DFT results

Calculations on an ordered monolayer of the amine C12H27N (R-NH2 → RNH2*, R = dodecyl) on bare RuAl(110) (3.99 molecules per nm², 1 per cell) with optB88-vdW on rev-vdW-DF2 geometries (remark: not checked against measurements; r2SCAN+rVV10's magnetism here may be an artefact; noisy by about 0.05 eV) yield a substrate work function before coating of 4.92 eV.